Simulation summary

Crystal & Symmetry & Theory & Remark & Energy relative to the Cc structure [meV/atom] \\
\hline
α-cristobalite silica & - & DFT-PBE & - & 0.16 \\
orthorhombic Au$_2$GeS$_3$ & Fdd2 & DFT (LDA) & doubtful: it includes the strain energy of another functional's geometry & -26.62 \\
1T-SnSSe & - & MACE-MPA-0+D3(BJ) (machine-learned potential) & - & -94.19 \\
monoclinic LiPSe$_2$ & C2/m & PBE+D3(BJ) & - & 22.86 \\